Computed values

monoclinic FeVO3(OH) (space group Cc, No. 9) by DFT-HSE06 → computed band-gap energy 2.7 eV
V3SeCl7 (space group P3m1) by r2SCAN+U+rVV10 → maximum atomic magnetic moment μ_max 1.78 μB, magnetisation μ0M 0.00 T, min(E_non-FM) − EFM -1 meV per magnetic atom
tetragonal BeSiO3 (space group I-42d, No. 122) by DFT-r2SCAN → high-frequency dielectric constant ε∞ (r2SCAN) 2.60
monoclinic LaCd3Bi3 (space group Cm, No. 8) by DFT-r2SCAN → ρ 7.95 g/cm3, E_hull (compound itself excluded from the hull) 35 meV atom⁻¹, cohesive energy per atom 2.35 eV/atom, DOS at EF 0.00 per eV per atom